{"formula": "Cu2ZnTiTe4", "sg": "P31", "case": "temperature: 900, bands: hse06, carriers: holes, doping: 19", "xc": "strained cells' levels (r²SCAN, without spin-orbit coupling)", "deformation potential constant for holes [eV]": 1.2}
{"formula": "monoclinic barium bismuth oxide", "sg": "C2/m", "case": "temperature: 900, bands: hse06, carriers: holes, doping: 19", "xc": "strained cells' levels (r²SCAN, without spin-orbit coupling)", "deformation potential constant for holes [eV]": 4.3}
{"formula": "CdSb2Te4", "sg": "R-3m", "case": "temperature: 600, bands: hse06, carriers: holes, doping: 19", "xc": "strained cells' levels (r²SCAN, without spin-orbit coupling)", "deformation potential constant for holes [eV]": 4.8}
{"formula": "Cu₂O₃Si", "sg": "Cmc2₁", "xc": "strained cells' levels (r²SCAN, without spin-orbit coupling)", "deformation potential constant for holes [eV]": 1.5}
{"formula": "HfSnTe₃", "sg": "Fddd", "case": "temperature: 600, bands: hse06, carriers: holes, doping: 19", "xc": "strained cells' levels (r²SCAN, without spin-orbit coupling)", "deformation potential constant for holes [eV]": 2.3}
{"formula": "Au₃Hf₂Pt₂Sc₃Sn₅", "sg": "Imm2", "case": "temperature: 300, bands: hse06, carriers: holes, doping: 19", "xc": "strained cells' levels (r²SCAN, without spin-orbit coupling)", "deformation potential constant for holes [eV]": 2.6}
{"formula": "Ba3BiN", "sg": "R-3m", "case": "temperature: 600, bands: hse06, carriers: holes, doping: 19", "xc": "strained cells' levels (r²SCAN, without spin-orbit coupling)", "deformation potential constant for holes [eV]": 1.6}
{"formula": "BiSiTe3", "sg": "R-3", "case": "temperature: 600, bands: hse06, carriers: holes, doping: 19", "xc": "strained cells' levels (r²SCAN, without spin-orbit coupling)", "deformation potential constant for holes [eV]": 3.1}
{"formula": "CdGe₆Te₇", "sg": "R3m", "xc": "strained cells' levels (r²SCAN, without spin-orbit coupling)", "deformation potential constant for holes [eV]": 3.3}
{"formula": "Y3AgCuAuTe6", "sg": "P1", "xc": "strained cells' levels (r²SCAN, without spin-orbit coupling)", "deformation potential constant for holes [eV]": 1.7}
{"formula": "BaS₃Sn", "sg": "Pnma", "case": "temperature: 900, bands: hse06, carriers: holes, doping: 19", "xc": "strained cells' levels (r²SCAN, without spin-orbit coupling)", "deformation potential constant for holes [eV]": 1.7}
{"formula": "TlIn3S3", "sg": "Pnnm", "case": "temperature: 600, bands: hse06, carriers: holes, doping: 19", "xc": "strained cells' levels (r²SCAN, without spin-orbit coupling)", "deformation potential constant for holes [eV]": 1.5}
{"formula": "half-Heusler niobium iron antimonide", "xc": "strained cells' levels (r²SCAN, without spin-orbit coupling)", "deformation potential constant for holes [eV]": 1.4}
{"formula": "BiRh₃S₆", "sg": "P3̄1c", "case": "temperature: 900, bands: hse06, carriers: holes, doping: 19", "xc": "strained cells' levels (r²SCAN, without spin-orbit coupling)", "deformation potential constant for holes [eV]": 0.7}
{"formula": "HNa₃Te", "sg": "Pnma", "xc": "strained cells' levels (r²SCAN, without spin-orbit coupling)", "deformation potential constant for holes [eV]": 1.1}
{"formula": "CdIn6As4Se4", "sg": "F-43m", "case": "temperature: 600, bands: hse06, carriers: holes, doping: 19", "xc": "strained cells' levels (r²SCAN, without spin-orbit coupling)", "deformation potential constant for holes [eV]": 1.9}